Calculated properties

- low-cristobalite SiO₂ (101) facet terminated by single silanols at 4.9/nm², C atom (in C12H34HfN4; bonded to 3 H and N; C-N 1.48 Å; one of 3 alike) of reacted Hf(NEtMe)4 (turned into C12H34HfN4 (with H2 from the slab, on O)), adsorption density 0.61 nm⁻²: PBEsol ΔSCF on r²SCAN+rVV10 geometries (remark: its lab check passed, but had no case like this; other products may be lower) C 1s XPS peak position on a binding-energy scale zeroed at the adsorbate-free surface's vacuum level and calibrated with one measured line 291.34 eV